anatase TiO₂ in I4₁/amd, vanadium replacing titanium, total magnetization (μB): 1 for q = 0, 2 for q = -1 by HSE06 hybrid DFT (remark: the host also self-traps holes; from an extrapolated curve; such barriers missed their lab check, and real ones can be far lower) => classical capture barrier from the configuration-coordinate curves (hole capture at charge -1) 1.27 eV
amorphous In-Ga oxide (In:Ga = 2:1), Ga atom (bonded to 4 O; 3.90 Å from the defect) at interstitial H (charge -1; as H on metal; nearest metals In at 1.8 Å, In at 2.0 Å, In at 2.1 Å, Ga at 3.2 Å and In at 3.5 Å) by LAK on r²SCAN geometries (remark: such values missed their lab check; a learned potential made the glass; usually not the lowest form at this charge) => quadrupole coupling C_Q of ⁷¹Ga 19.7 MHz